* monoclinic ordered Ga<sub>2</sub>Se<sub>1.5</sub>Te<sub>1.5</sub> [P2/m, monoclinic], fixed Al<sub>4</sub>Se<sub>3</sub>Te<sub>3</sub> cell: PBE+D3(BJ) nearest-neighbor distance averaged over all atoms 2.618 Å, average Ga-site bond length (6 nearest neighbors) 2.735 Å
* boron phosphide, 2D sheet: DFT (PBE) nearest-neighbor distance averaged over all atoms 1.857 Å, vertical distance between the top and bottom atoms 0.000 Å, lattice parameter a 3.216 Å, average P-site bond length (3 nearest neighbors) 1.857 Å
* tetragonal NaW<sub>7</sub> [P-4m2, tetragonal], +3% (110) biaxial strain, out-of-plane dimension fixed: DFT (PBE) nearest-neighbor distance averaged over all atoms 2.649 Å, minimum distance from Na to its nearest neighbors 2.648 Å, maximum first-shell bond length around sodium 3.191 Å
* ordered GeS<sub>0.5</sub>Se<sub>0.5</sub>, 2D sheet, +0.5% in-plane biaxial strain: DFT (PBEsol) nearest-neighbor distance averaged over all atoms 2.442 Å, vertical distance between the top and bottom atoms 2.489 Å, minimum distance from Ge to its nearest neighbors 2.369 Å, maximum first-shell bond length around germanium 2.644 Å
* PdNb<sub>2</sub>S<sub>6</sub>, 2D sheet, +1% in-plane biaxial strain: DFT (PBEsol) nearest-neighbor distance averaged over all atoms 2.394 Å, vertical distance between the top and bottom atoms 3.610 Å, minimum distance from S to its nearest neighbors 2.325 Å, maximum first-shell bond length around sulfur 2.592 Å
* monoclinic BaCaTi<sub>2</sub>O<sub>6</sub> [Cm, monoclinic], fixed BaSrTi<sub>2</sub>O<sub>6</sub> cell: DFT (PBEsol) nearest-neighbor distance averaged over all atoms 2.017 Å, average Ca-site bond length (12 nearest neighbors) 2.760 Å
* ScTe [Fm-3m], on the lattice of ScSe: DFT (PBEsol) nearest-neighbor distance averaged over all atoms 2.701 Å, average Te-site bond length (6 nearest neighbors) 2.701 Å
* aluminum nitride, 2D sheet: DFT (PBEsol) nearest-neighbor distance averaged over all atoms 1.799 Å, vertical distance between the top and bottom atoms 0.000 Å, lattice parameter a 3.116 Å, average Al-site bond length (3 nearest neighbors) 1.799 Å
* cubic MnFePd<sub>6</sub> [Fm-3m, cubic], fixed MnFeNi<sub>6</sub> cell: DFT (PBEsol) nearest-neighbor distance averaged over all atoms 2.480 Å, average Pd-site bond length (12 nearest neighbors) 2.480 Å
* cubic IrNiSi [F-43m, cubic], fixed CoNiSi cell: DFT (PBEsol) nearest-neighbor distance averaged over all atoms 2.291 Å, average Ir-site bond length (4 nearest neighbors) 2.291 Å
* trigonal HfMo<sub>3</sub>N<sub>4</sub> [P-3m1, trigonal], +6.75% shear, axes [1-100] and [0001]: DFT (PBEsol) nearest-neighbor distance averaged over all atoms 2.124 Å, minimum distance from N to its nearest neighbors 2.099 Å, maximum first-shell bond length around nitrogen 2.283 Å
* hexagonal Zr<sub>2</sub>Nb<sub>3</sub>N<sub>5</sub> [P-6m2, hexagonal], fixed Ti<sub>2</sub>Nb<sub>3</sub>N<sub>5</sub> cell: DFT-LDA nearest-neighbor distance averaged over all atoms 2.152 Å, average Zr-site bond length (6 nearest neighbors) 2.203 Å